compound  space group  method  result
stannous sulfate  P$\bar{1}$  r2SCAN+rVV10  root-mean-square displacement of Sn along one axis at 0 K 0.044 angstrom; root-mean-square displacement of S along one axis at 0 K 0.045 angstrom; root-mean-square displacement of O along one axis at 0 K 0.068 angstrom
copper aluminium diselenide  R3m  r2SCAN  root-mean-square displacement of Cu along one axis at 0 K 0.059 angstrom; root-mean-square displacement of Al along one axis at 0 K 0.055 angstrom; root-mean-square displacement of Se along one axis at 0 K 0.044 angstrom